Calculated properties

fluorite-type SnO2 (Fm-3m) by optB88-vdW → calculated band gap 0.00 eV [observed: SnO2 (phase not stated): band gap = 3.6 eV (bulk, approximate)]
cubic RbNaSe (F-43m) by SevenNet-l3i5 (machine-learned potential) → elastic constant C11 31.27 GPa, elastic constant C12 12.12 GPa, elastic constant C44 -2.56 GPa
orthorhombic SnSi5 (Imm2), -3% (001) biaxial strain, out-of-plane dimension fixed by DFT-PBEsol (remark: without LO-TO splitting) → top optical phonon 533 cm⁻¹
monoclinic PtP2SnSe6 (C2), ε_[001] = -0.5%, uniaxial by DFT-PBE → mean electron mass 0.54 electron masses
orthorhombic GaB2N3 (Cmcm) by rev-vdW-DF2 → mean electron mass 0.53 electron masses
GeSe, two-dimensional crystal, under an in-plane biaxial strain of +2.25% by DFT (LDA) → electron affinity 4.68 eV
monoclinic SnSiO4 (P21), -1.5% (010) biaxial strain, out-of-plane dimension fixed by DFT-PBEsol → calculated band gap 2.44 eV
BiInSe3, two-dimensional crystal, under an in-plane biaxial strain of +1.6% by PBE+SOC (remark: doubtful) → electron affinity 5.37 eV
Ga5AlN6 (Cm), -0.8% biaxial strain in the (001) plane by DFT-PBEsol → longest distance from Al to its first shell of neighbours 1.898 Å, strain normal to the (001) plane 0.603 %
high-temperature hexagonal CsCuCl3 (P63/mmc) by PW91 → density of states within about 0.2 eV of the Fermi level 0.824 states/eV per atom, spin polarisation near the Fermi level -97.98 %, largest spin moment on one atom 0.531 μB [observed: CsCuCl3 (hexagonal, P6122): ordered moment = 0.58 μB (for Cu, 4.2 K)]
Mn6InGaC2 (P4/mmm), +3% biaxial strain in the (001) plane, other dimensions held by DFT-PBE → density of states within about 0.2 eV of the Fermi level 0.973 states/eV per atom, spin polarisation near the Fermi level -28.19 %, largest spin moment on one atom 2.622 μB, energy relative to the unstrained cell 23.21 meV/atom, mean in-plane stress, positive in tension 6.142 GPa
hexagonal Al2SeS (P-6m2) by PBE+D3(BJ) → bulk modulus 32 GPa
Cs2AgSbI6 (P4/mmm), +1.2% biaxial strain in the (100) plane by SevenNet-l3i5 (machine-learned potential) → energy relative to the unstrained cell 1.369 meV/atom, mean in-plane stress, positive in tension 0.392 GPa
rhombohedral WMoS4 (R3m), +3% [1-100] uniaxial strain, lateral dimensions fixed by GFN1-xTB (tight binding) (remark: doubtful: it relaxed to a cell whose proportions differ from the given one's by over 8%) → mean electron mass 0.81 electron masses
rhombohedral Mg3Hg5Se2Te6 (R3m) by PET-OMat-S (machine-learned potential) → energy of formation -0.45 eV per atom
PdAu (R-3m) by DFT-PBE (remark: doubtful) → density of states within about 0.4 eV of the Fermi level 0.657 states/eV per atom
monoclinic Sc3AlN4 (P21/m), (001) plane strained biaxially by -2.4% by DFT-PBEsol → energy relative to the unstrained cell 20.93 meV/atom, mean in-plane stress, positive in tension -13.56 GPa
tetragonal HfTaC2 (P4/mmm) by DFT (LDA) → volume 11.3 Å³ per atom
tetragonal Pb5S4Se (I4/mmm), 1.5 GPa by DFT (LDA) → change in volume -2.339 %
tetragonal HfZrN2 (P4/mmm), ε_[100] = +2%, uniaxial by DFT-PBEsol → density of states within about 0.2 eV of the Fermi level 0.305 states/eV per atom, mean Fermi velocity 10.14 10⁵ m/s, energy relative to the unstrained cell 4.825 meV/atom, uniaxial stress, positive in tension 6.874 GPa
TiWVC2 (R3m), +3.6% biaxial strain in the (0001) plane by DFT (r2SCAN) → strain normal to the (0001) plane -2.207 %
hexagonal ZnTe (P6422) by DFT (r2SCAN) → calculated smallest direct gap 0.814 eV [observed: ZnTe (F-43m): band gap = 2.26 eV (bulk)]
hexagonal TaW4C5 (P-6m2), (0001) plane strained biaxially by +4.5% by DFT-PBEsol → density of states within about 0.2 eV of the Fermi level 0.290 states/eV per atom, energy relative to the unstrained cell 101.9 meV/atom, mean in-plane stress, positive in tension 31.80 GPa
Li2ZrWO6 (R3) by PET-MAD-S 1.6 (machine-learned potential) → elastic constant C44 81.76 GPa, Poisson's ratio (Hill average) 0.231, longitudinal speed of sound in a polycrystal 6.071 km/s, transverse speed of sound in a polycrystal 3.590 km/s, elastic Debye temperature 537.9 K
trigonal W2Mo2SSe7 (P3m1) by DFT-PBE (remark: doubtful: it includes the strain energy of another functional's geometry) → energy of formation -0.61 eV per atom
trigonal CV2 (P-3m1) by DFT-PBE → lowest optical phonon at the zone centre (negative if imaginary) 210.5 cm⁻¹
monoclinic Lu3In2N5 (C2/m) by DFT-PBEsol → hole mass (harmonic mean over directions) 0.593 m_e
AlB4As5 (R3m) by PET-OMat-S (machine-learned potential) (remark: doubtful: it includes the strain energy of another functional's geometry) → energy of formation 0.04 eV per atom
monoclinic SnSi5Ge5C (Cm) by LAK (remark: doubtful: it includes the strain energy of another functional's geometry) → energy of formation 0.16 eV per atom
rhombohedral HfTa3N4 (R-3m) by DFT-PBEsol → calculated band gap 0.00 eV
orthorhombic ZrTiNbN3 (Imm2), (001) plane strained biaxially by -0.8% by DFT-PBEsol → longest distance from Ti to its first shell of neighbours 2.180 Å, strain normal to the (001) plane 0.656 %
alpha-NaAlO2, ε_[1-100] = -1%, uniaxial by DFT-PBEsol → volume 9.4 Å³ per atom